SbB2NAs2 (space group Imm2) by r2SCAN → D(E) averaged from about 0.2 eV below to about 0.2 eV above E_F 0.218 states/eV per atom